At the r2SCAN with semicore states level, an In atom (bonded to 5 O at 2.08 to 2.27 Å) in amorphous ternary oxide containing indium and zinc in a mole ratio of 1 to 3 (quenched sample no. 4, free of defects) (remark: such values missed their lab check, which had only other elements; a learned potential made the glass) shows a quadrupole coupling C_Q of ¹¹⁵In of -71 MHz. According to r2SCAN+rVV10, an inhibitor layer of 1-octanethiol (bound by OctSH → C8H17S* + ½ H2) on pristine Cu(111) (1.48 nm² supercell, coverage of 0.7 molecules/nm²) has a fraction of the surface covered by the molecules' van der Waals spheres of 0.36, a diameter of the widest opening of 8.3 Å and a mean height of the molecules' top atoms above the surface of 4.4 Å. At the DD-PBE0 level, H interstitial in amorphous In-Ga-Zn-O (In:Ga:Zn = 1:3:6) (averaged across sites, E_F at the CBM, relative to half the H2 energy) (remark: a learned potential made the glass; not checked against measurements; some of its traps are shallow in r2SCAN, and may ionise in a larger cell) shows a formation energy (charge -1) of -0.03 eV. According to transition-state theory on ωB97M-V//r2SCAN+rVV10, the reaction RuCpEt(CO)2 → Ru(C5H5)Et(CO)* + CO (RuCpEt(CO)2 = dicarbonyl(cyclopentadienyl)(ethyl)ruthenium) on AlN(0001) slab in which three of every four top aluminum atoms carry NH2 and the fourth carries NH3 (cell footprint 1.00 nm², gas pressure set to 10 Pa) (remark: not checked against measurements; the polar slab has an unscreened field) has a Arrhenius activation energy of desorption of the gaseous product (250 °C) of 0.11 eV and a log10 of the rate constant of desorption of the gaseous product in s⁻¹ (250 °C) of 12.5. According to r2SCAN on r2SCAN+rVV10 geometries, one He atom in amorphous SiO2 of low density (at one cell's lowest site, centred 3.11 Å from the nearest atom of the undisturbed glass, closest contact He to O 3.12 Å) (remark: not checked against measurements; the glass is a bond-switching model) has a solution energy (from the free gas, negative if bound) of -0.01 eV. At the LAK on r2SCAN geometries level, an O atom (bonded to 2 In and 2 Ga at 1.95 to 2.42 Å) in amorphous multicomponent oxide with In, Ga and Zn cations in a mole ratio of 2:2:1 (quenched sample no. 5, free of defects) (remark: such values missed their lab check; a learned potential made the glass) shows a quadrupole coupling C_Q of ¹⁷O of -1.90 MHz. At the RPBE//rev-vdW-DF2 level, the bond scission of adsorbed AlF2 that gives AlF* and F* on molybdenum (110) (remark: this method puts whole depositions too far uphill) shows a reaction energy (each species adsorbed separately) of 0.23 eV. At the transition-state theory on rev-vdW-DF2//r2SCAN+rVV10 level, the etch step (*Ge)2(*GeCl)SiCl + HCl(g) → (*Ge)(*GeCl)SiCl2 + *GeH (HCl breaking the Si-Ge back bond; Ge in place of three of the site's Si neighbours) on Si(100)-(2×1), with one Cl on each dimer atom (1.18 nm² cell) (remark: r2SCAN+rVV10 missed its lab check on barriers; a higher saddle may lie on the way) shows a log10 of the rate of crossing the barrier in s⁻¹ (from the gas at 1 Torr, per free site, 25 °C) of -20.7, a log10 of the rate of crossing the barrier in s⁻¹ (from the gas at 1 Torr, per free site, 250 °C) of -10.6, a log10 of the rate of crossing the barrier in s⁻¹ (from the gas at 1 Torr, per free site, 600 °C) of -5.1, a log10 of the rate constant of crossing the barrier in s⁻¹ (from the adsorbed state, 25 °C) of -14.5 and a log10 of the rate constant of crossing the barrier in s⁻¹ (from the adsorbed state, 250 °C) of -3.4. At the rev-vdW-DF2//r2SCAN+rVV10 level, the reaction O-H* + Hf(MeCp)2Me2 → O-Hf(MeCp)Me2* + MeCpH (Hf(MeCp)2Me2 = dimethylbis(methylcyclopentadienyl)hafnium) at a full inhibitor layer of butanethiol (bound by BuSH + OH* → C4H9S* + H2O; 3.3 per nm²), less one molecule per cell, on amorphous HfO2 with 6.7 OH per 100 Å² of surface (1.19 nm² supercell) (remark: not checked against measurements; one patch of a glass that a learned potential made) shows a reaction energy (from the separated reactants to the adsorbed products) of -0.85 eV. According to r²SCAN, C incorporated on the Si sublattice neighboring C incorporated on the Si sublattice in β-silicon nitride (charge -4, C1 but nearly Cs symmetry, local vibrational mode: the 5th highest of 5 found about its light atoms, in a phonon gap) (remark: its lab check passed, but had no case like this; the structure may be metastable in r2SCAN; further local modes may be missing; may lie within the host's longitudinal optical band) has a harmonic wavenumber of 754 cm-1. At the HSE06 on r2SCAN geometries level, an O atom (bonded to 1 In, 1 Ga and 1 Zn; to 1 In, 1 Ga and 2 Zn without the defect; 2.60 Å from the defect) at an O vacancy holding two H (charge +2; as one H on metal and a hydroxyl; the missing O was bonded to 1 In, 1 Ga and 1 Zn; nearest metals Zn at 1.9 Å, Ga at 2.0 Å, In at 2.5 Å, Ga at 2.7 Å and Ga at 3.1 Å) in InGaZnO4 with an amorphous structure (remark: such values missed their lab check; a learned potential made the glass) shows a quadrupole coupling C_Q of ¹⁷O of 5.50 MHz. According to r²SCAN, an O atom (bonded to 2 In and 2 Zn at 1.97 to 2.19 Å) in amorphous ternary oxide containing indium and zinc in a mole ratio of 1 to 1 (quenched sample no. 1, free of defects) (remark: such values missed their lab check; a learned potential made the glass) has a quadrupole coupling C_Q of ¹⁷O of -1.15 MHz and a field-gradient asymmetry η of 0.25. According to LAK on r2SCAN geometries, an O atom (bonded to 2 Ga and 2 Zn; 3.57 Å from the defect) at an O vacancy (charge +2; the missing O was bonded to 2 In and 1 Ga; nearest metals Ga at 2.0 Å, Ga at 2.4 Å, In at 2.4 Å, In at 3.0 Å and Ga at 3.0 Å) in amorphous In-Ga-Zn oxide (In:Ga:Zn = 1:3:2) (remark: such values missed their lab check; a learned potential made the glass; includes a lasting rearrangement of the glass) has a quadrupole coupling C_Q of ¹⁷O of 1.92 MHz. At the optB88-vdW//rev-vdW-DF2 level, the bond scission of adsorbed N(CH3)3 that gives CH3N(CH2)CH3* and H* on ruthenium (0001) (remark: not checked against measurements) shows a reaction energy (each species adsorbed separately) of -0.24 eV. At the ωB97M(2)//PBE0-D3(BJ) level, gaseous IrI4 shows an energy of the quartet relative to the doublet of 49.1 kJ/mol. At the ωB97M-V//ωB97X-D3(BJ) level, gaseous SbO2F (name: fluorodioxoantimony) (remark: not checked against measurements) shows a vertical ionization energy of 11.96 eV, an adiabatic ionization energy of 11.47 eV, a vertical electron affinity of 2.08 eV and an adiabatic electron affinity of 3.50 eV.